DFT results

| crystal | system | theory | remark | result |
|---|---|---|---|---|
| otherwise H-covered Si(001)-2×1 with unrebonded SB steps | reaction PH3(g) → PH2* + H* (dissociative adsorption) at two neighbouring atoms of a step's edge (bare Si and bare Si), 4.73 nm² cell | r2SCAN+rVV10 | - | zero-point correction to the activation barrier (from the adsorbed state) -0.11 eV; zero-point correction to the transition-state energy (relative to the separated reactants) -0.01 eV; zero-point correction to the adsorption energy before reaction 0.10 eV; zero-point correction to the reaction energy (from the separated reactants to the product) 0.06 eV |
| Cl-covered Si(001)-2×1, with one P atom just under the site | reaction GeH4(g) + Cl* → H* + GeH3Cl(g) (exchange with a surface group; the two bonds swap partners) at a surface Si atom, 2.36 nm² cell | r2SCAN+rVV10 | - | zero-point correction to the activation barrier (from the adsorbed state) -0.06 eV; zero-point correction to the transition-state energy (relative to the separated reactants) -0.03 eV; zero-point correction to the adsorption energy before reaction 0.03 eV; zero-point correction to the reaction energy (from the separated reactants to the separated products) 0.03 eV |
| β-Si₃N₄ (0001) surface with NH₂ and NH densities of 6.0 and 6.0 nm⁻², respectively | reaction N-H* + Zr(NEtMe)4 → N-Zr(NEtMe)3* + HNEtMe (first ligand exchange), 1.50 nm² cell | r2SCAN+rVV10 | - | zero-point correction to the activation barrier (from the adsorbed state) -0.10 eV; zero-point correction to the transition-state energy (relative to the separated reactants) -0.08 eV; zero-point correction to the adsorption energy before reaction 0.02 eV; zero-point correction to the reaction energy (from the separated reactants to the separated products) 0.01 eV |
| Ru(0001) with 6.0 Cl per nm² on its terrace | etch step *RuO2Cl + *Cl → RuO2Cl2(g) (the Ru is an adatom, and takes Cl from the terrace), 1.01 nm² cell | r2SCAN+rVV10 | the saddle may be that of another motion | zero-point correction to the activation barrier 0.00 eV |
| bare rutile SnO2(110) | etch step CHF3(g) → CF2 (near the surface, with no covalent bond to it) + F (on 1 Sn) + H (on 1 O) (CHF3 breaking its C-F bond), 1.29 nm² cell | r2SCAN+rVV10 | sensitive to the slab's thickness | zero-point correction to the activation barrier (from the adsorbed state) -0.17 eV; zero-point correction to the transition-state energy (relative to the separated reactants) -0.15 eV; zero-point correction to the adsorption energy before reaction 0.03 eV |
| Ge(100)-(2×1), with one H on each dimer atom | etch step (*Ge)2(*GeH)GeH + HF(g) + H2O(g) → (*Ge)(*GeH)GeHF + *GeH + H2O(g) (HF breaking the Ge-Ge back bond, with H2O as the proton's relay), 1.28 nm² cell | r2SCAN+rVV10 | - | zero-point correction to the activation barrier (from the adsorbed state) -0.11 eV; zero-point correction to the transition-state energy (relative to the separated reactants) 0.05 eV; zero-point correction to the co-adsorption energy of both molecules before reaction 0.16 eV; zero-point correction to the reaction energy (from the separated reactants to the separated products) 0.00 eV |
| clean 2×1 surface of pseudomorphic Si₀.₂₅Ge₀.₇₅(001) with the Si in-plane lattice parameter (in-plane strain −3.0%) | reaction Si2H6(g) → Si2H5* + H* (dissociative adsorption) at the two atoms of one dimer (bare Si and bare Si), 2.36 nm² cell | r2SCAN+rVV10 | one random arrangement of the alloy | zero-point correction to the activation barrier (from the adsorbed state) -0.01 eV; zero-point correction to the transition-state energy (relative to the separated reactants) 0.01 eV; zero-point correction to the adsorption energy before reaction 0.02 eV; zero-point correction to the reaction energy (from the separated reactants to the product) 0.03 eV |
| clean Si(001)-(2×1) with one As substituted at the closest like top-layer site that is not bonded to the reaction site | reaction PH3(g) → PH2* + H* (dissociative adsorption) at the two atoms of one dimer (bare Si and bare Si), 2.36 nm² cell | r2SCAN+rVV10 | the adsorbed state is at another site | zero-point correction to the activation barrier (from the adsorbed state) -0.09 eV; zero-point correction to the adsorption energy before reaction 0.09 eV |
| Rh(111) with 9.1 F per nm² on its terrace | etch step *RhF2 + *F → RhF3(g) (the Rh is an adatom, and takes F from the terrace), 0.99 nm² cell | r2SCAN+rVV10 | r2SCAN+rVV10's magnetism here may be an artefact | zero-point correction to the activation barrier 0.00 eV |
| hydroxylated α-Al₂O₃(0001) with 15.3 bridging OH/nm² | reaction OH* + aniline → NHPh* + H2O (surface group's replacement), 1.37 nm² cell | r2SCAN+rVV10 | - | zero-point correction to the activation barrier (from the adsorbed state) -0.15 eV; zero-point correction to the transition-state energy (relative to the separated reactants) -0.13 eV; zero-point correction to the adsorption energy before reaction 0.02 eV |
| α-cristobalite SiO2(101) with 4.9 single silanols per nm² | etch step (*O)3Si(NH2) + HF(g) → (*O)3SiF + NH3(g) (HF replacing NH2), 1.63 nm² cell | r2SCAN+rVV10 | - | zero-point correction to the activation barrier (from the adsorbed state) 0.07 eV; zero-point correction to the transition-state energy (relative to the separated reactants) 0.15 eV; zero-point correction to the adsorption energy before reaction 0.07 eV; zero-point correction to the reaction energy (from the separated reactants to the separated products) 0.03 eV |
| amorphous HfO₂ with 6.7 OH/nm² | reaction O-H* + ZrCp(NMe2)3 → O-Zr(C5H5)(NMe2)2* + HNMe2 (first ligand exchange), 1.19 nm² cell | r2SCAN+rVV10 | one patch of a glass that a learned potential made | zero-point correction to the activation barrier (from the adsorbed state) -0.10 eV; zero-point correction to the transition-state energy (relative to the separated reactants) -0.07 eV; zero-point correction to the adsorption energy before reaction 0.03 eV |